First-principles data

formula; system; method; remark; result
reaction Ru(chd)(CO)* → Ru(CO)* + chd* on Ru(10-15); chd: 1,3-cyclohexadiene; harmonic transition-state theory on rev-vdW-DF2; "this method missed its lab check on barriers; an adsorbate's ring lies on the surface, and has nearly left its metal"; "log10 of the forward rate constant in s⁻¹ (200 °C) 6.6; log10 of the forward rate constant in s⁻¹ (300 °C) 7.9; log10 of the forward rate constant in s⁻¹ (400 °C) 8.8"
the reaction Al(CH3)2Cl2* → Al(CH3)2Cl* + Cl* on Al-terminated Ni2Al3(10-11); -; harmonic transition-state theory on optB88-vdW//rev-vdW-DF2; the same calculation in rev-vdW-DF2 missed its lab check on barriers; "log10 of the forward rate constant in s⁻¹ (200 °C) 10.4; log10 of the forward rate constant in s⁻¹ (300 °C) 10.7; log10 of the forward rate constant in s⁻¹ (400 °C) 10.9; log10 of the backward rate constant in s⁻¹ (300 °C, per site at unit coverages) 9.1"
reaction Rh(Me-amd)(CO)2* → Rh(CO)2* + Me-amd* on Rh(111) precovered with 10.2 O per nm²; 1.57 nm² cell, Me-amd: N,N'-dimethylacetamidinate; harmonic transition-state theory on rev-vdW-DF2; "this method missed its lab check on clean surfaces' barriers; DFT didn't follow the whole path; may be too fast, as any rise to the separated fragments isn't counted"; "log10 of the forward rate constant in s⁻¹ (200 °C) 2.0; log10 of the forward rate constant in s⁻¹ (300 °C) 3.9; log10 of the forward rate constant in s⁻¹ (400 °C) 5.2; log10 of the reaction probability per collision from the gas (300 °C, if the layer doesn't block it) -1.8"
the reaction SiH2I2* → SiH2I* + I* on Si-terminated tetragonal WSi2(112) precovered with 9.6 CO per nm²; 1.24 nm² cell; harmonic transition-state theory on r²SCAN+rVV10//rev-vdW-DF2; "the same calculation in rev-vdW-DF2 missed its lab check on clean surfaces' barriers; the surface itself rearranges; the layer rearranges into a lower form than its reference; an adsorbed state may be short-lived; the layer has a lower arrangement that the search missed; the barrier may be too high, as the path starts above the reactants' lowest state; counts from the reactant's rearranged layer; the top may be too high, as its layer is in a higher form than the reactant's; the search may have missed a lower arrangement of the layer; may include a further rebuilding of the surface; the layer is metastable; only an estimate, as no saddle converged"; "log10 of the forward rate constant in s⁻¹ (200 °C) -6.4; log10 of the forward rate constant in s⁻¹ (300 °C) -2.8; log10 of the forward rate constant in s⁻¹ (400 °C) -0.4; log10 of the backward rate constant in s⁻¹ (300 °C, per site at unit coverages) -18.8"
reaction Al(CH3CH(CH2)CH3)3Cl* + ZrCp2Cl* → Zr(CH3CH(CH2)CH3)Cp2Cl* + Al(CH3CH(CH2)CH3)2Cl* on Al-terminated D023-ZrAl3(110); -; harmonic transition-state theory on r²SCAN+rVV10//rev-vdW-DF2; "the same calculation in rev-vdW-DF2 missed its lab check on barriers; a much lower path may exist; only an estimate, as no saddle converged"; "log10 of the forward rate constant in s⁻¹ (200 °C, per site at unit coverages) -6.6; log10 of the forward rate constant in s⁻¹ (300 °C, per site at unit coverages) -3.2; log10 of the forward rate constant in s⁻¹ (400 °C, per site at unit coverages) -0.9; log10 of the backward rate constant in s⁻¹ (300 °C, per site at unit coverages) -2.3"
Mo(C₆H₆)₂* → Mo(C₆H₆)* + C₆H₆* on silicon-terminated tetragonal MoSi₂(112) with 4.8 preadsorbed H/nm²; 1.65 nm² of surface per periodic cell; harmonic transition-state theory on RPBE//rev-vdW-DF2; "the path may rise further; only an estimate, as no saddle converged; may be too fast, as any rise to the separated fragments isn't counted"; "log10 of the forward rate constant in s⁻¹ (200 °C) -10.8; log10 of the forward rate constant in s⁻¹ (300 °C) -6.8; log10 of the forward rate constant in s⁻¹ (400 °C) -3.9; log10 of the reaction probability per collision from the gas (300 °C, if the layer doesn't block it) -23.3"
reaction Ni(iPr-amd)2* → Ni(iPr-amd)* + iPr-amd* on Al/Ni-terminated NiAl(110) precovered with 8.5 H per nm²; 1.64 nm² cell, iPr-amd: N,N'-diisopropylacetamidinate; harmonic transition-state theory on r²SCAN+rVV10//rev-vdW-DF2; "the same calculation in rev-vdW-DF2 missed its lab check on clean surfaces' barriers; the barrier may be far too high, as the path may not begin at the reactant's lowest pose; the surface itself rearranges; DFT didn't follow the whole path; may be too fast, as any rise to the separated fragments isn't counted"; "log10 of the forward rate constant in s⁻¹ (200 °C) 7.5; log10 of the forward rate constant in s⁻¹ (300 °C) 8.4; log10 of the forward rate constant in s⁻¹ (400 °C) 9.0"
reaction Co(Me-amd)2* → Co(CH3NC(CH2)NCH3)(Me-amd)* + H* on Si-terminated CoSi2(111) precovered with 5.4 CH3 per nm²; 1.49 nm² cell, Me-amd: N,N'-dimethylacetamidinate; harmonic transition-state theory on optB88-vdW//rev-vdW-DF2; "the same calculation in rev-vdW-DF2 missed its lab check on clean surfaces' barriers; the surface itself rearranges; an adsorbed state may be short-lived; may be too fast, as any rise to the separated fragments isn't counted"; "log10 of the forward rate constant in s⁻¹ (200 °C) -0.3; log10 of the forward rate constant in s⁻¹ (300 °C) 1.9; log10 of the forward rate constant in s⁻¹ (400 °C) 3.4"
MoF₆_ads + Si(CH₃)₃_ads → MoF₅_ads + SiF(CH₃)₃_ads over Mo(110); -; harmonic transition-state theory on optB88-vdW//rev-vdW-DF2; "the same calculation in rev-vdW-DF2 missed its lab check on barriers; an adsorbed state has a lower form, perhaps behind a barrier; a lower minimum lies just before the saddle; only an estimate, as no saddle converged; further bonds break past the saddle"; "log10 of the forward rate constant in s⁻¹ (200 °C, per site at unit coverages) 10.7; log10 of the forward rate constant in s⁻¹ (300 °C, per site at unit coverages) 10.9; log10 of the forward rate constant in s⁻¹ (400 °C, per site at unit coverages) 11.1"
surface dissociation step AlHF* + * → AlF* + H* on Al/Ru-terminated RuAl(110); -; harmonic transition-state theory on rev-vdW-DF2; this method missed its lab check on barriers; "log10 of the forward rate constant in s⁻¹ (200 °C) 12.3; log10 of the forward rate constant in s⁻¹ (300 °C) 12.5; log10 of the forward rate constant in s⁻¹ (400 °C) 12.6"
the reaction Ti(N(CH3)2)3(Cp)* → Ti(CH3NCH2)(N(CH3)2)2(Cp)* + H* on Si-terminated C54-TiSi2(111) precovered with 4.4 I per nm²; 1.82 nm² cell; harmonic transition-state theory on optB88-vdW//rev-vdW-DF2; "the same calculation in rev-vdW-DF2 missed its lab check on clean surfaces' barriers; may be too fast, as any rise to the separated fragments isn't counted"; "log10 of the forward rate constant in s⁻¹ (200 °C) 5.6; log10 of the forward rate constant in s⁻¹ (300 °C) 6.6; log10 of the forward rate constant in s⁻¹ (400 °C) 7.3; log10 of the reaction probability per collision from the gas (300 °C, if the layer doesn't block it) -4.8"
reaction Ir(hfac)(CO)₂* → Ir(hfac)(CO)* + CO* on Ir(211) precovered with 2.2 B per nm²; 1.82 nm² cell, hfac: hexafluoroacetylacetonate; harmonic transition-state theory on optB88-vdW//rev-vdW-DF2; "the same calculation in rev-vdW-DF2 missed its lab check on clean surfaces' barriers; may be too fast, as any rise to the separated fragments isn't counted"; "log10 of the forward rate constant in s⁻¹ (200 °C) 10.5; log10 of the forward rate constant in s⁻¹ (300 °C) 11.0; log10 of the forward rate constant in s⁻¹ (400 °C) 11.3; log10 of the reaction probability per collision from the gas (300 °C) 0.0"
elementary step CH₃CH(CH₃)N* → CH₃C(CH₃)N* + H* on the Al/Cu-terminated η2-CuAl(001) surface, with cell axes ordered b < c < a; -; harmonic transition-state theory on r²SCAN+rVV10//rev-vdW-DF2; the same calculation in rev-vdW-DF2 missed its lab check on barriers; "log10 of the forward rate constant in s⁻¹ (200 °C) 10.7; log10 of the forward rate constant in s⁻¹ (300 °C) 11.0; log10 of the forward rate constant in s⁻¹ (400 °C) 11.3; log10 of the backward rate constant in s⁻¹ (300 °C, per site at unit coverages) 8.6"
elementary step Si₃H₈* → SiH₃SiH₂SiH₂* + H* on Mo₃Si(110) (Si termination) with CO pre-adsorbed at 3.0 per nm²; 1.35 nm² of surface per periodic cell; harmonic transition-state theory on rev-vdW-DF2; "this method missed its lab check on clean surfaces' barriers; it may split as it lands"; "log10 of the forward rate constant in s⁻¹ (200 °C) 11.2; log10 of the forward rate constant in s⁻¹ (300 °C) 11.6; log10 of the forward rate constant in s⁻¹ (400 °C) 11.9"
reaction HfCpCl3* → HfCpCl2* + Cl* on Si-terminated HfSi(210) (axes b < c < a); -; harmonic transition-state theory on rev-vdW-DF2; this method missed its lab check on barriers; "log10 of the forward rate constant in s⁻¹ (200 °C) 8.8; log10 of the forward rate constant in s⁻¹ (300 °C) 9.5; log10 of the forward rate constant in s⁻¹ (400 °C) 10.0; log10 of the backward rate constant in s⁻¹ (300 °C, per site at unit coverages) 5.8; log10 of the reaction probability per collision from the gas (300 °C) 0.0"